Calculated properties

Q: What does GGA-PBEsol give for a (001)-oriented surface of Fe5C2 (space group C2/c) (t_film = 7.3 Å)?
A: The specific surface energy is 3.06 J/m2.

Task: estimate the GGA-PBEsol result for the (11-20) surface of BaAgZn2 (space group R3m) (4.5 Å film).
Answer: specific surface energy 0.73 J/m2

Q: What does HISS give for a (110)-oriented surface of VNi2Zn (space group P4/mmm) (t_film = 3.6 Å) (remark: doubtful: it includes the strain energy of another functional's geometry)?
A: The specific surface energy is 2.25 J/m2.

Task: estimate the MACE-MPA-0 (machine-learned potential) result for a (10-11)-oriented surface of Ir2Cu3 (space group R-3m) (t_film = 4.6 Å).
Answer: specific surface energy 1.98 J/m2